In<sub>3</sub>N<sub>2</sub>P (space group I-4m2); HSE06; volume: 18.4 Å³/atom
CdMg4S4Se (space group R3m); PBEsol; volume: 23.6 Å³/atom